Within HSE, AgZn<sub>2</sub>InTe<sub>4</sub> (space group I-42m) is found to have a HSE06 minimum same-k energy spacing from the lowest conduction band to the next near the conduction band minimum (up to 5 eV) of 1.31 eV.

Within HSE, YInSe<sub>2</sub> (space group R-3m) is found to have a HSE06 minimum same-k energy spacing from the lowest conduction band to the next near the conduction band minimum (up to 5 eV) of 0.01 eV.

Within HSE, Ba<sub>3</sub>Ge<sub>2</sub>P<sub>4</sub> (space group P2<sub>1</sub>/c) is found to have a HSE06 minimum same-k energy spacing from the lowest conduction band to the next near the conduction band minimum (up to 5 eV) of 0.00 eV.

Within HSE, Hg<sub>2</sub>SnSe<sub>4</sub> (space group I-4) is found to have a HSE06 minimum same-k energy spacing from the lowest conduction band to the next near the conduction band minimum (up to 5 eV) of 1.96 eV.

Within HSE, In3AsS3 (space group Cm) is found to have a HSE06 minimum same-k energy spacing from the lowest conduction band to the next near the conduction band minimum (up to 5 eV) of 1.05 eV.

Within HSE, Sr3GeO (space group Pnma) is found to have a HSE06 minimum same-k energy spacing from the lowest conduction band to the next near the conduction band minimum (up to 5 eV) of 0.01 eV and a heavier of the HSE06 electron and hole DOS masses of 0.377 mₑ.

defect chalcopyrite CdIn<sub>2</sub>Te<sub>4</sub> (space group I-4) was studied in HSE, where its HSE06 minimum same-k energy spacing from the lowest conduction band to the next near the conduction band minimum (up to 5 eV) equals 0.78 eV.

Ca<sub>3</sub>Ge<sub>2</sub>As<sub>4</sub> (space group P2<sub>1</sub>/c) was studied in HSE, where its HSE06 minimum same-k energy spacing from the lowest conduction band to the next near the conduction band minimum (up to 5 eV) equals 0.00 eV.

Within HSE, chalcopyrite MgGeAs<sub>2</sub> is found to have a HSE06 minimum same-k energy spacing from the lowest conduction band to the next near the conduction band minimum (up to 5 eV) of 0.22 eV.

Within HSE, AgInSnS<sub>4</sub> (space group Imma) is found to have a HSE06 minimum same-k energy spacing from the lowest conduction band to the next near the conduction band minimum (up to 5 eV) of 0.25 eV.

Within HSE, Ag2ZnGeS4 (space group Pc) (carriers: electrons) is found to have a HSE06 minimum same-k energy spacing from the lowest conduction band to the next near the conduction band minimum (up to 5 eV) of 0.89 eV.

GdHI<sub>2</sub> (space group P6<sub>3</sub>/mmc) was studied in HSE (remark: without spin-orbit coupling), where its HSE06 minimum same-k energy spacing from the lowest conduction band to the next near the conduction band minimum (up to 5 eV) equals 0.00 eV and its HSE06 electron effective mass averaged in the layer plane equals 1.65 mₑ.

AgZnGaS<sub>3</sub> (space group Cm) was studied in HSE, where its HSE06 minimum same-k energy spacing from the lowest conduction band to the next near the conduction band minimum (up to 5 eV) equals 1.67 eV.

Sb<sub>4</sub>Cl<sub>13</sub>F<sub>7</sub> (space group P1) was studied in HSE, where its HSE06 minimum same-k energy spacing from the lowest conduction band to the next near the conduction band minimum (up to 5 eV) equals 0.89 eV and its limited density-of-states mass m<sub>d</sub> for electrons with the HSE06 hybrid functional equals 0.819 mₑ.

Cs<sub>2</sub>PSe<sub>5</sub> (space group P-1) was studied in HSE, where its HSE06 minimum same-k energy spacing from the lowest conduction band to the next near the conduction band minimum (up to 5 eV) equals 0.42 eV and its average effective mass of the heavier carrier (HSE06) equals 2.48 mₑ.

AgZn<sub>2</sub>GaSe<sub>4</sub> (space group Cm) was studied in HSE, where its HSE06 minimum same-k energy spacing from the lowest conduction band to the next near the conduction band minimum (up to 5 eV) equals 1.08 eV.

Within HSE, Tl<sub>2</sub>HgSnSe<sub>4</sub> (space group I-42m) is found to have a HSE06 minimum same-k energy spacing from the lowest conduction band to the next near the conduction band minimum (up to 5 eV) of 1.15 eV.

Within HSE, Ba<sub>3</sub>Ge<sub>2</sub>As<sub>4</sub> (space group P2<sub>1</sub>/c) is found to have a HSE06 minimum same-k energy spacing from the lowest conduction band to the next near the conduction band minimum (up to 5 eV) of 0.00 eV.

Within HSE, AgHg2AlS4 (space group I-42m) is found to have a HSE06 minimum same-k energy spacing from the lowest conduction band to the next near the conduction band minimum (up to 5 eV) of 2.75 eV.

Within HSE, defect chalcopyrite ZnGa<sub>2</sub>Se<sub>4</sub> is found to have a HSE06 minimum same-k energy spacing from the lowest conduction band to the next near the conduction band minimum (up to 5 eV) of 0.97 eV.

FeBrCl (space group P6<sub>3</sub>mc) was studied in HSE (remark: without spin-orbit coupling), where its HSE06 minimum same-k energy spacing from the lowest conduction band to the next near the conduction band minimum (up to 5 eV) equals 0.00 eV and its HSE06 electron effective mass averaged in the layer plane equals 6.31 mₑ.

Mg<sub>3</sub>WO<sub>6</sub> (space group P2<sub>1</sub>/c) (carriers: electrons) was studied in HSE, where its HSE06 minimum same-k energy spacing from the lowest conduction band to the next near the conduction band minimum (up to 5 eV) equals 0.02 eV.

Sr<sub>3</sub>Ge<sub>2</sub>As<sub>4</sub> (space group P2<sub>1</sub>/c) was studied in HSE, where its HSE06 minimum same-k energy spacing from the lowest conduction band to the next near the conduction band minimum (up to 5 eV) equals 0.00 eV.

Cu<sub>2</sub>MgSnS<sub>4</sub> (space group I-42m) was studied in HSE, where its HSE06 minimum same-k energy spacing from the lowest conduction band to the next near the conduction band minimum (up to 5 eV) equals 1.50 eV.